Calculated properties

fluorinated (111) facet of bixbyite-phase Y₂O₃ with 3.1 bridge-bonded F per nm², etch step *YF2 + *O + HF(g) + HF(g) → *YF2-F + *O-H + HF(g) (HF splitting its H-F bond over YF2 and O, with a second HF as the proton's relay), 1.94 nm² cell by rev-vdW-DF2//r2SCAN+rVV10 (remark: not checked against measurements) => reaction energy (from the separated reactants to the separated products) -1.48 eV, reaction energy (from the separated reactants to the separated products, at the best site found) -1.55 eV
InGaZnO₄ in non-crystalline form, reaction In-O + NH3 → In-NH2 + H-O of one molecule with one In-O bond, at one 2.27 Å bond picked for a low product, with the attacked In bonded to 5 O, and the leaving O to 1 Ga, 2 Zn and 1 In at angles of 90°, 95° and 118° to the bond by r2SCAN on r2SCAN+rVV10 geometries (remark: the same calculation in r2SCAN+rVV10 missed its lab check on reaction energies; a learned potential made the glass; other bonds change too; the search is unsure in glasses with a metal; the attacked bond doesn't fully break; includes a lasting rearrangement of the glass) => reaction energy (from the free gas and the empty glass, negative if favourable) 0.16 eV
Ge(111) whose outermost Ge atoms each hold one H, reaction Ge-H* + Ti(NMe2)4 → Ge-Ti(NMe2)3* + HNMe2 (ligand exchange on a hydrogen-ended surface), 1.25 nm² cell by ωB97M-V//r2SCAN+rVV10 (remark: not checked against measurements) => reaction energy (from the separated reactants to the separated products) -0.39 eV
AlCl₂(ads) → AlCl(ads) + Cl(ads) on RuAl(110) with mixed Al/Ru termination by RPBE//rev-vdW-DF2 (remark: this method puts whole depositions too far uphill) => reaction energy (each species adsorbed separately) -0.07 eV
conversion of adsorbed CHCHCHCHCH and adsorbed oxygen into adsorbed CHCHCHCHC and adsorbed OH on Pt(111) by optB88-vdW//rev-vdW-DF2 (remark: not checked against measurements) => reaction energy (each species adsorbed separately) -0.03 eV
CHC(C)N(ads) → CHCC(ads) + N(ads) on CoSi₂(110) with mixed Co/Si termination by rev-vdW-DF2 (remark: not checked against measurements) => reaction energy (each species adsorbed separately) 0.85 eV
Ir(cyclo[C(CH₂)CHCHCHCH])* → Ir* + cyclo[C(CH₂)CHCHCHCH]* on the Ir(211) surface bearing 3.7 O per nm², 1.09 nm² cell by RPBE//rev-vdW-DF2 (remark: this method puts whole depositions too far uphill) => reaction energy (each species adsorbed separately) 0.95 eV
SiH₂I₂(ads) → SiH₂I(ads) + I(ads) on NbSi₂(10-12) (Si termination, Si precoverage 13.7 nm⁻²), 1.53 nm² cell by optB88-vdW//rev-vdW-DF2 (remark: not checked against measurements; the surface itself rearranges; the layer has a lower arrangement that the search missed) => reaction energy (each species adsorbed separately) -1.22 eV
otherwise H-covered Si(111), reaction I* + H* → HI(g) (recombinative desorption) at two neighbouring top atoms (Ge-I and Ge-H), 1.15 nm² cell by RPBE//r2SCAN+rVV10 (remark: not checked against measurements) => reaction energy (to the separated products) 2.22 eV
the reaction CHNH2* → CNH2* + H* on Al-terminated NiAl(100) by RPBE//rev-vdW-DF2 (remark: not checked against measurements) => reaction energy (each species adsorbed separately) 0.71 eV
amorphous LaAlO3, reaction Al-O + HCl → Al-Cl + H-O of one molecule with one Al-O bond, at one 1.74 Å bond picked for a low transition state, with the attacked Al bonded to 4 O, and the leaving O to 2 Al and 1 La at angles of 114° and 139° to the bond by r2SCAN on r2SCAN+rVV10 geometries (remark: the same calculation in r2SCAN+rVV10 missed its lab check on reaction energies; a learned potential made the glass; other bonds change too; the search is unsure in glasses with a metal; the molecule falls apart with no barrier; the attacked bond doesn't fully break) => reaction energy (from the free gas and the empty glass, negative if favourable) -0.44 eV
the reaction Hf(CpH)(NH2)* → Hf(CpH)* + NH2* on Hf/N-terminated HfN(100) by rev-vdW-DF2 (remark: this method puts whole depositions too far uphill) => reaction energy (each species adsorbed separately) 1.05 eV
the reaction CH3NC(CH3)NCH* → CH3NC(CH3)NC* + H* on Co(0001) by rev-vdW-DF2 (remark: not checked against measurements) => reaction energy (each species adsorbed separately) -0.18 eV
hydroxylated rutile SnO2(110), with 4.7 terminal OH and 4.7 bridging OH per nm², reaction O-H* + O-Sn(tBu)(NMe2)2* → (O)2Sn(tBu)(NMe2)* + HNMe2 (later ligand exchange; following O-H* + Sn(tBu)(NMe2)3 → O-Sn(tBu)(NMe2)2* + HNMe2; the grafted Sn is bonded to one O of the surface), 1.29 nm² cell by rev-vdW-DF2//r2SCAN+rVV10 (remark: not checked against measurements; sensitive to the slab's thickness) => reaction energy (to the separated products) 0.34 eV, reaction energy (to the separated products, at the best site found) 0.12 eV, reaction energy (to the adsorbed products, before desorption) -0.40 eV, desorption energy of the gaseous product 0.74 eV
Cu(111) surface, no adsorbates or surface termination groups, reaction Co(C5H5)(CO)* → Co(C5H5)* + CO* (further dissociation; following CoCp(CO)2 → Co(C5H5)(CO)* + CO*; the grafted Co is bonded to three Cu of the surface), 0.88 nm² cell by RPBE//r2SCAN+rVV10 (remark: not checked against measurements) => reaction energy 0.74 eV, reaction energy (to the product, at the best site found) 0.66 eV
amorphous Si₂N₂O terminated with 1.7 NH₂, 3.4 OH and 3.4 NH groups per nm², etch step (*O)2Si(OH)2 + H2O(g) → (*O)Si(OH)3 + *OH (H2O breaking the Si-O back bond; once the site has reacted with 1 H2O), at the Si that starts bonded to O at 1.60, O at 1.63, O at 1.63 and O at 1.63 Å, whose 1.60 Å bond breaks, 1.18 nm² cell by r2SCAN+rVV10 (remark: not checked against measurements; its edge-sharing tetrahedra may be unusually reactive; one patch of a glass that a learned potential made; one site of one small amorphous model; the surface is metastable, as it has a lower form) => reaction energy (from the separated reactants to the product) -0.74 eV
H transfer from adsorbed SiHCH₃ to the Mo/Si-terminated tetragonal MoSi₂(110) surface to give SiCH₃* and H* by r2SCAN+rVV10//rev-vdW-DF2 (remark: not checked against measurements) => reaction energy (each species adsorbed separately) 0.18 eV
mono-Cl-terminated Si(111), one Cl per top-layer Si, etch step (*Si)3SiCl + Br2(g) → (*Si)2SiBrCl + *SiBr (Br2 breaking the Si-Si back bond), 1.15 nm² cell by HSE06-D3(BJ)//r2SCAN+rVV10 (remark: not checked against measurements; a ligand bridges two atoms, which the equation doesn't show; other bonds change too) => reaction energy (from the separated reactants to the product) 2.67 eV
reaction Ta((CH3)3CN)(N(CH3)2)2(NH2)* → Ta((CH3)3CN)(N(CH3)2)(NH2)* + N(CH3)2* on N-terminated ε-TaN(10-11) by rev-vdW-DF2 (remark: this method puts whole depositions too far uphill) => reaction energy (each species adsorbed separately) -0.91 eV
the reaction MoO2(acac)2* + O* → MoO2(CH3C(O)CHC(CH2)O)(acac)* + OH* on Mo(321), acac: acetylacetonate by rev-vdW-DF2 (remark: this method puts whole depositions too far uphill) => reaction energy (each species adsorbed separately) -0.70 eV
the reaction SiH2Cl2* → SiH2Cl* + Cl* on Si-terminated Mo3Si(110) precovered with 7.4 Br per nm², 1.35 nm² cell by RPBE//rev-vdW-DF2 (remark: not checked against measurements) => reaction energy (each species adsorbed separately) 2.38 eV
BPSG with an atomic ratio B:P:Si = 3:2:14 (modeled as Si₂₈B₆P₄O₇₅), reaction P-O + H2S → P-SH + H-O of one molecule with one P-O bond, at one 1.58 Å bond picked for a low transition state, with the attacked P bonded to 4 O, and the leaving O to 1 P and 1 Si at an angle of 131° to the bond by rev-vdW-DF2 on r2SCAN+rVV10 geometries (remark: the same calculation in r2SCAN+rVV10 missed its lab check on reaction energies; the glass is a bond-switching model) => reaction energy (from the free gas and the empty glass, negative if favourable) 0.15 eV
Ta(110) surface, no adsorbates or surface termination groups, reaction NMe2* → MeN=CH2* + H* (ligand's decomposition on a metal; following HNMe2 → NMe2* + H), 1.23 nm² cell by r2SCAN+rVV10 (remark: not checked against measurements; other bonds change too; the starting surface has a lower form) => reaction energy -3.02 eV
NH₃(ads) → NH₂(ads) + H(ads) on MeCp-covered Ru(0001) (1.9 MeCp/nm²), 1.59 nm² cell by r2SCAN+rVV10//rev-vdW-DF2 (remark: not checked against measurements) => reaction energy (each species adsorbed separately) -0.46 eV
reaction H2* → 2 H* on Si-terminated MnP-type RhSi(011) (axes b < a < c) precovered with 18.9 F per nm², 1.58 nm² cell by RPBE//rev-vdW-DF2 (remark: not checked against measurements; the surface itself rearranges; the layer rearranges into a lower form than its reference; an adsorbed state may be short-lived; the layer has a lower arrangement that the search missed; may include a further rebuilding of the surface) => reaction energy (each species adsorbed separately) 7.42 eV
GeS₂ in non-crystalline form, reaction S-S + HBr → S-Br + H-S of one molecule with one S-S bond, at one 2.06 Å bond picked as typical, with the attacked S bonded to 2 S, and the leaving S to 1 S and 1 Ge at an angle of 96° to the bond by r2SCAN on r2SCAN+rVV10 geometries (remark: the same calculation in r2SCAN+rVV10 missed its lab check on reaction energies; a learned potential made the glass) => reaction energy (from the free gas and the empty glass, negative if favourable) 1.02 eV
dissociation of adsorbed SiClI to adsorbed SiI and Cl on Sc/Si-terminated ScSi(010) (unit cell with c < a < b) by RPBE//rev-vdW-DF2 (remark: not checked against measurements) => reaction energy (each species adsorbed separately) -1.52 eV
bond cleavage in HCHO* yielding HCO* and H* on the (111) facet of Rh after preadsorption of 1.9 C5H4Et per nm², 1.57 nm² cell by optB88-vdW//rev-vdW-DF2 (remark: not checked against measurements) => reaction energy (each species adsorbed separately) -0.55 eV
La₂Si₂O₇ in non-crystalline form, reaction La-O + HBr → La-Br + H-O of one molecule with one La-O bond, lowest found in a search over such bonds by r2SCAN on r2SCAN+rVV10 geometries (remark: the same calculation in r2SCAN+rVV10 missed its lab check on reaction energies; a learned potential made the glass; the search is unsure in glasses with a metal; the attacked bond doesn't fully break) => reaction energy (from the free gas and the empty glass, negative if favourable) -1.54 eV
reaction Si2H6* → 2 SiH3* on Ni/Si-terminated NiSi(111) precovered with 0.6 iPr-dad per nm², 1.54 nm² cell, iPr-dad: 1,4-diisopropyl-1,4-diazabutadiene by optB88-vdW//rev-vdW-DF2 (remark: not checked against measurements; an adsorbed state may be short-lived) => reaction energy (each species adsorbed separately) -1.63 eV
CHOH* → COH* + H* over the clean Al-terminated D023-ZrAl₃(110) surface by optB88-vdW//rev-vdW-DF2 (remark: not checked against measurements) => reaction energy (each species adsorbed separately) 0.46 eV
amorphous SiO₂ surface bearing 4.1 OH groups per nm², reaction O-H* + O-SiI3* → (O)2SiI2* + HI (later ligand exchange; following O-H* + SiI4 → O-SiI3* + HI; the grafted Si is bonded to one O of the surface), 1.45 nm² cell by rev-vdW-DF2//r2SCAN+rVV10 (remark: not checked against measurements; one patch of a glass that a learned potential made) => reaction energy (to the separated products) 0.38 eV, reaction energy (to the adsorbed products, before desorption) 0.08 eV, desorption energy of the gaseous product 0.30 eV